Calculated properties

| crystal | case | method | remark | energy of the molecule beside the bond before it reacts (relative to the free gas and the empty glass) [eV] |
|---|---|---|---|---|
| carbon-doped oxide (SiCOH) with two CH3 for every three Si (amorphous Si27C18O45H54 model) | reaction Si-O + H2O → Si-OH + H-O of one molecule with one Si-O bond, one bond selected for low ETS, r = 1.63 Å, CN(attacked Si) = 4 O, CN(leaving O) = 2 Si, θ(Si–O–Si) = 126° | r2SCAN on r2SCAN+rVV10 geometries | not checked against measurements; the glass is a bond-switching model | -0.32 |